Calculated properties

compound	space group	case	theory	result
NiMnCo<sub>2</sub>B<sub>2</sub>	Fmm2, No. 42	+2.25% shear strain between [001] and [100]	HSE	DOS near E<sub>F</sub> (about ±0.2 eV) 0.141 states/eV per atom; spin polarisation near the Fermi level 62.89 %; largest local spin magnetic moment μ<sub>spin</sub> 3.630 Bohr magnetons; ΔE vs. the undeformed cell 1.984 meV atom⁻¹; shear stress 3.068 GPa
CuPd<sub>3</sub>	I4/mmm, No. 139	-	r²SCAN+SOC	DOS near E<sub>F</sub> (about ±0.2 eV) 1.274 states/eV per atom; mean carrier speed at the Fermi energy 2.454 10⁵ m/s
Ag2CuAl6	P-3m1	-	rVV10	DOS near E<sub>F</sub> (about ±0.2 eV) 0.307 states/eV per atom
Zn<sub>5</sub>Ti	Cmmm, No. 65	-	r²SCAN+SOC	DOS near E<sub>F</sub> (about ±0.2 eV) 0.432 states/eV per atom
Sc2TeSe	P-6m2	-	GGA-PBEsol	DOS near E<sub>F</sub> (about ±0.2 eV) 0.704 states/eV per atom; mean carrier speed at the Fermi energy 3.052 10⁵ m/s; G<sub>H</sub> 44.95 GPa; Young's modulus E in the Hill approximation 113.4 GPa; single-crystal elastic constant C11 115.8 GPa; single-crystal elastic constant C12 40.27 GPa
V<sub>3</sub>ZrC<sub>4</sub>	Pm-3m, No. 221	-	r²SCAN	DOS near E<sub>F</sub> (about ±0.2 eV) 0.544 states/eV per atom; G<sub>H</sub> 195.3 GPa; Young's modulus E in the Hill approximation 474.8 GPa; single-crystal elastic constant C11 565.6 GPa; single-crystal elastic constant C12 133.8 GPa; single-crystal elastic constant C44 182.8 GPa
Ru<sub>3</sub>V	Pm-3m, No. 221	-	r²SCAN+SOC	DOS near E<sub>F</sub> (about ±0.2 eV) 1.112 states/eV per atom
SnRuZr	P-62m, No. 189	on the lattice of ZrRuAl	HSE12	DOS near E<sub>F</sub> (about ±0.2 eV) 0.347 states/eV per atom; spin polarisation near the Fermi level 6.59 %; largest local spin magnetic moment μ<sub>spin</sub> 0.438 Bohr magnetons
In<sub>2</sub>PtLi	Fm-3m, No. 225	-	LDA (VWN)	DOS near E<sub>F</sub> (about ±0.2 eV) 0.251 states/eV per atom; mean carrier speed at the Fermi energy 10.86 10⁵ m/s
WK<sub>2</sub>OCl<sub>5</sub>	I4mm, No. 107	on the lattice of Rb2WOCl5	HSE	DOS near E<sub>F</sub> (about ±0.2 eV) 0.426 states/eV per atom
Al<sub>3</sub>NiCoRu	P4mm, No. 99	+1% biaxial strain in the (001) plane	HSE	DOS near E<sub>F</sub> (about ±0.2 eV) 0.196 states/eV per atom; ΔE vs. the undeformed cell 2.912 meV atom⁻¹; average in-plane stress (tensile positive) 3.891 GPa
IrSr<sub>2</sub>Ge	R3m, No. 160	-	LDA	DOS near E<sub>F</sub> (about ±0.2 eV) 0.895 states/eV per atom; mean carrier speed at the Fermi energy 3.264 10⁵ m/s
Ba2Zn2SiIn	P-6m2	-	HSE	DOS near E<sub>F</sub> (about ±0.2 eV) 0.376 states/eV per atom
Co<sub>4</sub>AgNb	F-43m, No. 216	-	WC	DOS near E<sub>F</sub> (about ±0.2 eV) 1.408 states/eV per atom; spin polarisation near the Fermi level -56.93 %; largest local spin magnetic moment μ<sub>spin</sub> 0.821 Bohr magnetons
MoTiGe	Pmm2, No. 25	on the lattice of TiNbGe	HISS	DOS near E<sub>F</sub> (about ±0.2 eV) 0.360 states/eV per atom
WBaAs<sub>3</sub>	C2/m, No. 12	at 4.5 GPa	r²SCAN	DOS near E<sub>F</sub> (about ±0.2 eV) 0.309 states/eV per atom